* orthorhombic BN (Fmm2, #42), 2D sheet, 3 monolayers: GLLB-SC computed band gap 6.61 eV; vs observed: BN (hexagonal, P63/mmc): band gap = 5.9 eV (monolayer, 298 K, approximate value)
* cubic Pt(001) (Fm-3m, #225), 13.9 Å slab: DFT-PBE mean distance to the nearest neighbour 2.784 Å, distance between the film's outermost nuclei 11.80 Å, shortest distance between two atoms 2.770 Å
* monoclinic chromium bromide CrBr2 (C2/m, #12), 2D sheet, 2 monolayers: PBE+D3(BJ) (remark: not the ground state) largest spin moment on one atom 3.478 μB
* tetragonal Si3GeSn2(100) (I-4m2, #119), H-passivated thin film, t = 8.3 Å: PBE0@PBE computed smallest direct gap 2.149 eV
* alpha-cristobalite-like CO2(100), 4.0 Å slab: PBE0@PBE electron affinity 2.14 eV
* Hf6CN5 (C2/m), (100) surface, 20.3 Å film: DFT-PBEsol surface energy 1.57 J/m2
* silver titanium germanide AgTiGe, (10-10)-oriented film, ~12 Å thick, indexed on the ordered crystal's axes, outermost Ag replaced by Tl: DFT-r2SCAN density of states within about 0.2 eV of the Fermi level 0.533 states/eV per atom, spin polarisation near the Fermi level 50.98 %, largest spin moment on one atom 0.864 μB
* orthorhombic intermetallic Ca2ZnSn(010) (Amm2, #38), 8.7 Å slab: DFT (LDA) (remark: doubtful: it includes the strain energy of another functional's geometry) surface energy 0.79 J/m2